Computed values

Calculations on [Cd(C2H4NO2)2(H2O)2](aq) (octahedral, singlet, ligand bound by 2 amine N and 2 carboxyl O; ligand, in any protonation state: glycinate) with B3LYP-D4/C-PCM with 12 explicit outer waters yield a dav(Cd–N_amine) of 2.300 Å, an avg. d(Cd–O_carboxyl) of 2.426 Å, a mean Cd–O(H2O) bond length of 2.385 Å, a number of hydrogen bonds donated to outer-sphere water molecules of 5 and a H-bond count with outer waters (solute as acceptor) of 8.